## rhombohedral Cs<sub>4</sub>CrGeBr<sub>12</sub> [No. 166], +3% uniaxial strain parallel to [0001]
CHGNet 0.3.0 (machine-learned potential) results
energy relative to the unstrained cell: 0.960 meV/atom
uniaxial stress, positive in tension: 0.275 GPa

## tetragonal In<sub>5</sub>CN<sub>4</sub> [No. 87], (110)-plane biaxial strain: +2.25%
CHGNet 0.3.0 (machine-learned potential) results
energy relative to the unstrained cell: 5.540 meV/atom
mean in-plane stress, positive in tension: 2.889 GPa

## X2-Y2SiO5 [C2/c], +1.5% biaxial strain in the (010) plane
PBEsol results
energy relative to the unstrained cell: 4.237 meV/atom
mean in-plane stress, positive in tension: 3.594 GPa

## Ba2AgSbO6 [I4/m], -2.4% uniaxial strain along [001]
SevenNet-0+D3(BJ) (machine-learned potential) results
energy relative to the unstrained cell: 2.088 meV/atom
uniaxial stress, positive in tension: -1.824 GPa

## trigonal AlSiO<sub>3</sub> [No. 162], +2% strain along [1-100], no Poisson relaxation
SevenNet-l3i5+D3(BJ) (machine-learned potential) results
energy relative to the unstrained cell: 4.463 meV/atom
uniaxial stress, positive in tension: 6.358 GPa

## hexagonal Ti<sub>4</sub>AlN<sub>3</sub> [No. 194], sheared by +1.8% between the [1-100] and [11-20] axes
r²SCAN results
energy relative to the unstrained cell: 1.713 meV/atom
shear stress: 2.809 GPa

## cubic TiCo [No. 221], -2.4% uniaxial strain parallel to [111]
PBEsol results
energy relative to the unstrained cell: 4.571 meV/atom
uniaxial stress, positive in tension: -4.626 GPa

## rhombohedral GeSi<sub>4</sub>C<sub>2</sub> [No. 160], (0001)-plane biaxial strain: +1.5%
r²SCAN results
remark: doubtful
energy relative to the unstrained cell: 4.019 meV/atom